Q: What does r²SCAN give for an O atom (bonded to 2 In and 1 Ga; 3.54 Å from the defect) at an O vacancy holding two H (charge +2; as one H on metal and a hydroxyl; the missing O was bonded to 2 In and 1 Ga; nearest metals Ga at 1.9 Å, In at 2.3 Å, In at 2.3 Å, Ga at 3.6 Å and In at 3.7 Å) in a-In-Ga-O (cation ratio In:Ga = 1:1) (remark: not checked against measurements; a learned potential made the glass; without the cell's charged background, about 0.2 eV higher per unit of positive charge; with the core hole its sign may differ)?
A: The initial-state O 1s binding energy relative to the average for oxygen in the defect-free film is 0.19 eV and the O 1s binding energy shift in the initial-state approximation, relative to the same atom without the defect is 0.34 eV.

Q: What does optB88-vdW on rev-vdW-DF2 geometries give for an ordered monolayer of the carboxylic acid C12H24O3 (R-COOH → RCOO* + ½ H2, R = 11-hydroxyundecyl) on bare Mo(110) substrate (remark: this kind of calculation missed its lab check; at one density or more, a carboxylate has bent over, and binds through its carbon too)?
A: The energetically most favorable coverage on a per-molecule basis (out of 3.58, 4.09 and 4.77) is 3.58 molecules/nm².

Task: estimate the r²SCAN+rVV10 result for a gain peak (mostly the O-H stretch of hydrogen-bonded OH bonded to Si; the lower in wavenumber of 2 such) in the infrared difference spectrum (after less before, reacting groups only, field normal to the surface, 20 cm-1 line width) of the step O-H* + SiPh(OMe)3 → O-SiPh(OMe)2* + MeOH on hydroxylated (101) face of α-cristobalite SiO$_2$ with 4.9 OH nm⁻² present as single silanols (cell area 1.6 nm²) (remark: such values missed their lab check in r2SCAN+rVV10; the product may have lower forms).
Answer: harmonic frequency 3364 cm^-1

Q: What does DD-PBE0 on HSE06 geometries give for interstitial Ti in diamond cubic Si (Fd-3m) (charge +1, spin 3/2, about Td symmetry, nucleus: Si with 4 Si at 2.35 to 2.36 Å, 5.95 Å from the atom with the most spin, mean of 12 alike)?
A: The site spin magnetisation (Voronoi-cell integration) is 0.005 electrons.

Q: What does r²SCAN on PBEsol geometries give for anti-site disordering in AlNi (#221) (long-range atomic order 0.91, ordered limit 1, random limit 0)?
A: The DOS at E$_F$ is 0.40 states/(eV atom) and the per-atom energy increase over the pristine crystal is 0.063 eV/atom.

Task: estimate the RPBE//rev-vdW-DF2 result for the reaction CN* → C* + N* on Si-terminated MnP-type RhSi(011) (axes b < a < c) (remark: the barrier may be too low, as DFT didn't follow the whole path).
Answer: activation energy (E$_a$) relative to the adsorbed reactant state 3.82 eV

Q: What does PBEsol at r²SCAN's lattice give for S on O's site next to interstitial H in monoclinic HfO2 (P21/c) (charge -1, at a 3-fold site of O, C1 symmetry, local vibrational mode: the 2nd highest of 3)?
A: The harmonic vibrational frequency is 1175 cm^-1.

Task: estimate the HSE06 + transition-state theory with a kT/h prefactor result for a near-interface Ga dangling bond with three N back-bonds at Al$_2$SiO$_5$/GaN(0001) (0.9 Å into the GaN from interface 1, the Ga face, (0001), of GaN against Al2SiO5, total charge 0, reaction: Ga• + H2 → Ga-H + H) (remark: one path at one site in one model; the released atom ends up bonded, not free; not checked against measurements).
Answer: order of magnitude, log10(k/s⁻¹), of the forward rate with zero-point vibrational energy correction at 125 °C 7.4 and order of magnitude, log10(k/s⁻¹), of the forward rate with zero-point vibrational energy correction at 400 °C 9.9

Q: What does r²SCAN give for a Ga atom (bonded to 5 O; 3.45 Å from the defect) at an O vacancy (charge 0; the missing O was bonded to 3 In and 1 Zn; nearest metals Zn at 1.7 Å, In at 1.8 Å, In at 2.6 Å, In at 3.1 Å and In at 3.3 Å) in amorphous InGaZnO4 (cooled at 3 K/ps) (remark: such values missed their lab check; a learned potential made the glass)?
A: The ⁷¹Ga NMR quadrupolar coupling parameter C_Q is 17.4 MHz and the EFG asymmetry parameter η is 0.29.

Task: estimate the LC-ωPBE-D3(BJ)/SMD//B3LYP-D4 result for Si–H bond cleavage by H2O in the Si(GeH$_3$)$_2$F–H cluster model of SiGe in aqueous solution (associative route in pure H₂O, 3 explicit waters in addition to the reactants) (remark: this method missed its lab check).
Answer: reactant-complex free energy at 25 °C, referenced to the free reactants 17.6 kJ mol⁻¹, ΔG$_{IM}$ relative to the sum of the isolated reactants (adduct intermediate, T = 25 °C) 67.2 kJ mol⁻¹, ΔG(TS2, Si–H cleavage + H transfer) vs. separated reactants at 25 °C 77.7 kJ mol⁻¹ and product-complex free energy at 25 °C, referenced to the free reactants -62.9 kJ mol⁻¹

Q: What does r²SCAN give for Se on O's site in monoclinic ZrO2 (P21/c) (charge 0, on the O site with 3 Zr at 2.05 to 2.16 Å, atom: Zr with 6 O at 2.05 to 2.36 Å and 1 Se at 2.48 Å, 2.5 Å from the defect)?
A: The ground-state partial charge on zirconium from Bader analysis is 2.52 e and the Bader charge difference Δq of Zr (defective minus pristine crystal) is -0.14 e.

Q: What does DD-PBE0 give for N on O's site in amorphous In2O3 (at an O site originally bonded to In at 2.09 Å, In at 2.14 Å, In at 2.17 Å, Fermi level at the conduction band minimum, against ½N2 and ½O2) (remark: a learned potential made the glass; not checked against measurements, and a related check on crystals missed; one site in one model)?
A: The formation energy at charge +1 is 4.38 eV and the formation energy at charge -1 is 4.13 eV.